First-principles data

Compound	Space group	Case	Method	Density of states within about 0.4 eV of the Fermi level [states/eV per atom]
cubic HfPdAgIn	F-43m	cadmium substitutional on indium, 1 in 8	LDA	0.438